DFT results

With HSE06 hybrid DFT, we obtain for C$_8$H$_{13}$I$_2$NO (P2$_1$) a computed band gap of 3.5 eV.
Calculations on Pt$_5$TlP (P4/mmm) with HSE06 hybrid DFT yield a computed band gap of 0.0 eV.
Calculations on K$_2$Hg$_3$Si$_2$S$_8$ (C2) with HSE06 hybrid DFT yield a computed band gap of 2.4 eV.
With HSE06 hybrid DFT, we obtain for calcium bromide chloride (P3m1) a computed band gap of 6.2 eV.
With HSE06 hybrid DFT, we obtain for ZnVO$_3$ (Pnma) a computed band gap of 2.1 eV.
With HSE06 hybrid DFT, we obtain for C12H10ClF3O3 (P-1) a computed band gap of 3.9 eV.
With HSE06 hybrid DFT, we obtain for TlCuPdCl$_6$ (C2) a computed band gap of 1.6 eV.
With HSE06 hybrid DFT, we obtain for Sr$_3$Sb$_5$ (P-1) a computed band gap of 0.0 eV.
Calculations on Ba$_3$Ga$_5$ (Cmcm) with r2SCAN meta-GGA yield a computed band gap of 0.0 eV.
Calculations on EuMg$_2$H$_6$ (P4/mmm) with HSE06 hybrid DFT yield a computed band gap of 1.5 eV.
With HSE06 hybrid DFT, we obtain for Ru$_3$Se$_8$ (R-3) a computed band gap of 0.0 eV.
Calculations on LiGdPdSn (F-43m) with HSE06 hybrid DFT yield a computed band gap of 0.5 eV.
Calculations on SrMnF$_6$ (R-3m) with HSE06 hybrid DFT yield a computed band gap of 5.2 eV.
Calculations on Ca2Cu7Al (P-4m2) with r2SCAN meta-GGA yield a computed band gap of 0.0 eV.
Calculations on Y$_7$CuS$_5$ (Cmcm) with HSE06 hybrid DFT yield a computed band gap of 0.0 eV.
With HSE06 hybrid DFT, we obtain for La$_2$MgMoO$_6$ (P-1) a computed band gap of 1.8 eV.
Calculations on C$_{12}$H$_{12}$O$_4$ (C2/m) with r2SCAN+rVV10 yield a computed band gap of 4.8 eV.
With HSE06 hybrid DFT, we obtain for K$_3$Ca$_2$PdO$_6$ (C2/m) a computed band gap of 0.6 eV.
With HSE06 hybrid DFT, we obtain for Sr$_3$Tc$_2$O$_7$ (I4/mmm) a computed band gap of 3.0 eV.
Calculations on C$_{12}$H$_{16}$GaNO$_5$W (P-1) with r2SCAN+rVV10 yield a computed band gap of 3.2 eV.
Calculations on NiNb2O6 (P42/mnm) with HSE06 hybrid DFT yield a computed band gap of 3.6 eV. Measurements on NiNb2O6 (columbite-type orthorhombic, Pbcn) find a band gap of 2.2 eV.
With r2SCAN+U+rVV10, we obtain for Ag$_6$NiCl$_{12}$ (R-3) a computed band gap of 0.0 eV.
With HSE06 hybrid DFT, we obtain for UCu2Ba2Se5 (No. 12) a computed band gap of 1.4 eV.
Calculations on LaGa$_3$(BO$_3$)$_4$ (R32) with HSE06 hybrid DFT yield a computed band gap of 6.6 eV.